First-principles data

MgInAlO4 [R3m], magnesium-site gold, site fraction 1/4
functional: PBE
total magnetization of the cell: 1 μB
largest on-site spin moment: 0.465 μB

antimonselite (Sb2Se3), nanosheet, 1L nanosheet
functional: rev-vdW-DF2
enthalpy of formation: -0.15 eV per atom

Pb6S3SeTe2 [C2/m], (100) surface, t_film = 19.8 Å
functional: r2SCAN
CBM depth below vacuum: 3.96 eV

TiTaW2 [Cmm2], (010) surface, t_film = 9.0 Å
functional: EAM (force field)
γ_surf: 2.08 J/m²

CuPt-ordered GaAs0.5Sb0.5, neutral lithium in an interstitial position, 52 atoms per supercell, pure elements as reference
functional: PET-MAD-S 1.6 (machine-learned potential)
defect formation energy: -0.47 eV

pyrite FeS2 [Pa-3]
functional: PBE
enthalpy of formation: -0.52 eV per atom
observed: formation enthalpy -42.6 kcal/mol (pyrite, 298 K)

HfZrTiGeO8 [Pmmm]
functional: MACE-MPA-0 (machine-learned potential)
elastic-constant Debye temperature TD: 583.8 K

BiVO4 [Pbcn], neutral O vacancy (2-fold site), 48-atom cell, from the pure elements
functional: r2SCAN
remark: doubtful: it includes the strain energy of another functional's geometry
defect formation energy: 4.02 eV

W2Ni [I4/mmm], (101) surface, t_film = 8.9 Å
functional: PBE
work function: 3.90 eV

epsilon-FeSi [P2_13], iron-site cobalt, 25% Co doping
functional: HSE03
remark: doubtful: the moment doesn't fit the electron count, so bands are partly filled on this k-mesh
computed gap between the highest occupied and lowest unoccupied levels: 0.000 eV
total magnetization of the cell: 4.727 μB
largest on-site spin moment: 1.731 μB

Au3CuSn4 [C2/m], (100) surface, 16.1 Å film
functional: PBEsol
γ_surf: 1.03 J/m²

ordered Zr0.5Ti0.5H [P-4m2], neutral vacant zirconium site, 32 atoms per supercell
functional: PBE
mean outward displacement of first-shell atoms from the defect site: -0.135 angstrom
maximum atomic displacement in the host lattice: 0.146 angstrom

MgCd2Te3 [P3m1], (11-20) surface, t_film = 7.0 Å
functional: HSE06@PBE
computed Eg: 2.40 eV

Ti2Ru2IrRhAl2 [I4mm]
functional: r2SCAN+rVV10
mean density of states in a window of roughly ±0.4 eV centred on EF: 0.258 states/eV per atom

ordered Hf0.5Ti0.5O2 [P2_1], (001) surface, t_film = 10.2 Å
functional: PBEsol
average nearest-neighbor distance: 1.926 angstrom
slab thickness between the outermost nuclei: 9.803 angstrom
min. internuclear distance: 1.814 angstrom

In3GaTe2Se2 [C2], (100) surface, 12.2 Å film
functional: r2SCAN
CBM depth below vacuum: 4.46 eV

ordered Sn0.5Ge0.25Si0.25 [R3m], tin-site indium (next to 1 Si and 3 Sn), site fraction 1/14
functional: PBE
substitutional energy: 0.16 eV

ordered Hf0.5Ti0.5WO4 [Cmmm], (010) surface, t_film = 6.9 Å
functional: PET-MAD-S 1.6 (machine-learned potential)
γ_surf: 1.08 J/m²

Al2CTe [R3m], (11-20) surface, t_film = 3.6 Å
functional: HSE06
ionization energy: 5.50 eV

PtNiGe2 [Pmc2_1], (110) surface, t_film = 12.4 Å
functional: PBE
work function: 4.65 eV

CuAl3 [R-3m], (010) surface, 5.6 Å film
functional: PBE
work function: 4.17 eV

1T-HfSe2
functional: PBE+D3(BJ)
a-axis length: 3.726 angstrom
lattice constant c: 6.132 angstrom
observed: a = 3.748 Å (CdI2 type)

ordered BeSi0.5Ge0.5As2 [I-4]
functional: PBE
K0: 73 GPa

Ge2BiSb3Te8 [Pm], nanosheet, 1L nanosheet
functional: rev-vdW-DF2
average nearest-neighbor distance: 2.975 angstrom
out-of-plane distance between the outermost atoms: 11.21 angstrom
a-axis length: 4.256 angstrom
b-axis lattice constant: 7.373 angstrom

FeAs2 [Pnnm], P substituting for As, 25% P
functional: PBEsol
computed gap between the highest occupied and lowest unoccupied levels: 0.189 eV

WGeSi [Cmcm], neutral germanium antisite on the silicon site, 36 atoms per supercell
functional: PBEsol
mean density of states in a window of roughly ±0.4 eV centred on EF: 0.202 states/eV per atom

In2GaSb3 [Imm2], (010) surface, 20.3 Å film
functional: r2SCAN
average nearest-neighbor distance: 2.727 angstrom
slab thickness between the outermost nuclei: 18.53 angstrom
min. internuclear distance: 2.657 angstrom

CuPt-ordered GaP0.5As0.5, (11-20) surface, t_film = 5.8 Å
functional: SevenNet-0+D3(BJ) (machine-learned potential)
γ_surf: 0.90 J/m²

ordered HfSn0.25Ge0.25Si0.5O4 [P-4m2], neutral native oxygen interstitial, 24 atoms per supercell, pure elements as reference
functional: RPBE
remark: doubtful: it includes the strain energy of another functional's geometry
defect formation energy: 1.77 eV

Sn3SSe2 [P-3m1], (10-10) surface, 3.6 Å film
functional: PBE
remark: doubtful: it includes the strain energy of another functional's geometry
γ_surf: 0.38 J/m²

WCo2Ni2Si7 [R3m]
functional: PBEsol
a-axis length: 3.774 angstrom
lattice constant c: 38.25 angstrom

ordered Mg0.5Cd0.5S [P3m1], (11-20) surface, t_film = 6.1 Å
functional: PBE0@PBE
computed lowest direct bandgap: 4.288 eV